Task: estimate the harmonic transition-state theory on optB88-vdW//rev-vdW-DF2 result for the reaction C2H4* → CH2CH* + H* on Mo(110) precovered with 8.0 O per nm² (1.12 nm² cell) (remark: the same calculation in rev-vdW-DF2 missed its lab check on clean surfaces' barriers; the layer rearranges into a higher form than its reference, and a lower one may exist; any barrier to entering the layer is left out).
Answer: log10 of the reaction probability per collision from the gas (300 °C, if the layer doesn't block it) -0.3